{"formula": "TiAl2PbO6(001) slab", "sg": "C2/c, #15", "case": "11.1 Å slab", "xc": "HSE06", "ionisation energy [eV]": 6.9}
{"formula": "In3Al2AsSb4", "sg": "C2", "case": "(100) surface, 9.9 Å film", "xc": "LDA", "ionisation energy [eV]": 5.0}
{"formula": "As2Te3", "case": "two-dimensional structure", "xc": "WC", "ionisation energy [eV]": 4.9}
{"formula": "MgCN2", "sg": "R-3m", "case": "(11-20) surface, 4.9 Å film", "xc": "r2SCAN", "ionisation energy [eV]": 5.3}